Crystal	Space group	System	Functional	Remark	Calculated VBM–CBM gap [eV]	measured
SrBa2Te3	P-3m1	on the lattice of SrPb2Te3	LDA	-	1.09	-
WPdNi2Ge2	P4mm	+3.38% shear strain between [110] and [001]	HSE06	-	0.00	-
W3Se4	P63/m	on the lattice of Nb3Se4	r²SCAN	-	0.00	-
NaBe4As3	P4/mmm	-	GGA-PBEsol	doubtful: the gap is so narrow that the bands may be crossed or inverted	0.08	-
CrB-type manganese monoboride	-	+2% biaxial strain in the (001) plane	HSE06	-	0.00	unstrained MnB (Pnma): band gap = 0 eV (a metal, no gap)
Ag2AlBiO4	P2/m	-	HSE06	-	2.07	-
MgCd3S2Se2	R3m	-	r²SCAN	-	1.36	-
Nb2TiSe6	C2/m	-	HSE06+D3(BJ)	-	0.00	-
Hf2Sn2SSe7	P3m1	-	HSE06	-	1.12	-
InAu2Sb	P4/mmm	-0.5% uniaxial strain along [100]	HSE06	-	0.00	-
IrNiGe2Si2	R-3m	-	r²SCAN	-	0.00	-
In5P4Sb	I-4m2	-0.75% uniaxial strain along [001]	GGA-PBEsol	doubtful: the gap is so narrow that the bands may be crossed or inverted	0.04	-